{"formula": "cubic K₂NiCl₆", "sg": "Fm3̄m", "case": "face: (1 1 1)", "xc": "a search for surface states (r²SCAN+rVV10)", "computed surface bandgap E_g [eV]": 0.57}